Computed values

Formula & Symmetry & Case & Functional & Result & experiment \\
\hline
PrRu2Si2 & P4/nmm, No. 129 & - & r2SCAN & mass per unit volume 7.64 g/cm^3; energy relative to competing phases 156 meV/atom; N(E_F) 0.56 per eV per atom & - \\
Ta3W8N16 & P-3m1, No. 164 & spin polarisation off & r2SCAN & mass per unit volume 12.03 g/cm^3; E_coh 6.47 eV per atom; N(E_F) 0.43 per eV per atom & - \\
YGaI & P-3m1, No. 164 & - & r2SCAN+D4 & mass per unit volume 5.46 g/cm^3; N(E_F) 0.204 per eV per atom & - \\
Li2MgTi3O8 & P213 & - & r2SCAN & mass per unit volume 3.52 g/cm^3; energy relative to competing phases 0 meV/atom; E_coh 6.08 eV per atom & - \\
Re25Cd4 & I-43m & no spin & r2SCAN & mass per unit volume 18.89 g/cm^3; E_coh 6.50 eV per atom; N(E_F) 0.51 per eV per atom & - \\
Ni2Al3Si & P-3m1, No. 164 & - & r2SCAN & mass per unit volume 3.95 g/cm^3; energy relative to competing phases 203 meV/atom; E_coh 4.45 eV per atom; N(E_F) 0.40 per eV per atom & - \\
SrLaIrH6Te & P2/m, No. 10 & - & r2SCAN & mass per unit volume 6.19 g/cm^3; energy relative to competing phases -10 meV/atom; E_coh 3.82 eV per atom & - \\
Li3Ga4Se8 & P-4, No. 81 & - & r2SCAN+rVV10 & mass per unit volume 4.36 g/cm^3; energy relative to competing phases 71 meV/atom; E_coh 3.45 eV per atom; N(E_F) 0.40 per eV per atom & - \\
ZrW2N4 & Pbcn, No. 60 & - & r2SCAN & mass per unit volume 10.75 g/cm^3; energy relative to competing phases -168 meV/atom; E_coh 6.96 eV per atom & - \\
KNb2O5 & C2/m, No. 12 & - & r2SCAN & mass per unit volume 4.73 g/cm^3; energy relative to competing phases 61 meV/atom; E_coh 6.21 eV per atom; N(E_F) 0.08 per eV per atom & - \\
yttrium oxycarbonate (Y2O2(CO3)) & Cmcm, No. 63 & - & r2SCAN+D4 & mass per unit volume 4.65 g/cm^3; energy relative to competing phases 32 meV/atom & - \\
Sr2Th3Hf5N10 & C2/m & - & PBEsol & mass per unit volume 11.47 g/cm^3; energy relative to competing phases 30 meV/atom; N(E_F) 0.25 per eV per atom & - \\
KBa5PtBi2 & Immm, No. 71 & spin polarisation off & r2SCAN+rVV10 & mass per unit volume 6.12 g/cm^3; E_coh 3.34 eV per atom; N(E_F) 0.552 per eV per atom & - \\
La6N5F & P3112 & - & r2SCAN & mass per unit volume 6.92 g/cm^3; energy relative to competing phases -31 meV/atom; E_coh 5.87 eV per atom; N(E_F) 0.24 per eV per atom & - \\
Pt2CuGa & Cmcm & no spin & r2SCAN & mass per unit volume 15.61 g/cm^3; E_coh 5.03 eV per atom; N(E_F) 0.241 per eV per atom & - \\
Zr2TiN3 & Immm, No. 71 & - & r2SCAN & mass per unit volume 6.68 g/cm^3; energy relative to competing phases 64 meV/atom; E_coh 6.95 eV per atom; N(E_F) 0.38 per eV per atom & - \\
BaPd & Cmcm, No. 63 & - & r2SCAN & mass per unit volume 6.61 g/cm^3; energy relative to competing phases 9 meV/atom; E_coh 3.65 eV per atom; N(E_F) 0.14 per eV per atom & - \\
Ti2PtB3 & P-3m1, No. 164 & - & r2SCAN & mass per unit volume 8.62 g/cm^3; energy relative to competing phases 96 meV/atom; E_coh 6.59 eV per atom; N(E_F) 0.19 per eV per atom & - \\
metavanadic acid (VO2(OH)) & P-1, No. 2 & - & r2SCAN+U+rVV10 & mass per unit volume 2.80 g/cm^3; energy relative to competing phases 53 meV/atom & - \\
Ba2Sc8Ir5Cu3 & I4/mmm, No. 139 & - & PBEsol & mass per unit volume 8.22 g/cm^3; energy relative to competing phases 53 meV/atom; N(E_F) 0.52 per eV per atom & - \\
GaB31N32 & P-43m, No. 215 & - & r2SCAN & mass per unit volume 3.67 g/cm^3; energy relative to competing phases 108 meV/atom; E_coh 6.69 eV per atom & - \\
2H-niobium disulfide & P63/mmc, No. 194 & spin polarisation off & r2SCAN+rVV10 & mass per unit volume 4.49 g/cm^3; E_coh 5.52 eV per atom; N(E_F) 0.912 per eV per atom & NbS2 (hexagonal, P63/mmc): density = 4.41 g/cm³; NbS2 (phase not stated): cohesive energy = 5.68 eV per atom \\
thallium tungstate (Tl2WO4) & C2/m, No. 12 & - & r2SCAN+rVV10 & mass per unit volume 8.23 g/cm^3; energy relative to competing phases 9 meV/atom; E_coh 5.23 eV per atom & Tl2WO4 (hexagonal): density = 7.854 g/cm³ \\
Ag10Te & P4/nmm, No. 129 & - & r2SCAN+rVV10 & mass per unit volume 10.04 g/cm^3; energy relative to competing phases 15 meV/atom; E_coh 3.12 eV per atom; N(E_F) 0.31 per eV per atom & - \\
CaAl2SiO6 & P-1, No. 2 & - & r2SCAN & mass per unit volume 3.43 g/cm^3; energy relative to competing phases 18 meV/atom; E_coh 6.39 eV per atom & CaAl2SiO6 (diopside type, C2/c): density = 3.435 g/cm³ (298 K, X-ray) \\
HfPd7 & Fm-3m, No. 225 & - & r2SCAN & mass per unit volume 12.46 g/cm^3; energy relative to competing phases 60 meV/atom; E_coh 4.82 eV per atom; N(E_F) 0.72 per eV per atom & - \\
VW12Pb & P4/nmm, No. 129 & - & r2SCAN & mass per unit volume 17.44 g/cm^3; energy relative to competing phases 38 meV/atom; E_coh 7.36 eV per atom; N(E_F) 0.37 per eV per atom & - \\
La3Nd2Ge3 & P63/mcm, No. 193 & - & r2SCAN & mass per unit volume 6.43 g/cm^3; energy relative to competing phases 37 meV/atom; N(E_F) 0.67 per eV per atom & - \\
K4Mo14N21 & P-6, No. 174 & - & r2SCAN & mass per unit volume 6.15 g/cm^3; energy relative to competing phases 46 meV/atom; E_coh 5.21 eV per atom; N(E_F) 0.33 per eV per atom & - \\
NaLiZnGeO4 & I-4, No. 82 & - & r2SCAN+rVV10 & mass per unit volume 4.11 g/cm^3; E_coh 4.42 eV per atom & - \\
Ag2S3 & Fdd2, No. 43 & - & r2SCAN+rVV10 & mass per unit volume 4.64 g/cm^3; energy relative to competing phases 113 meV/atom; E_coh 3.10 eV per atom & - \\
CaHf4Nb6Sn4C8 & P2/m, No. 10 & - & r2SCAN & mass per unit volume 8.52 g/cm^3; E_coh 6.79 eV per atom; N(E_F) 0.211 per eV per atom & - \\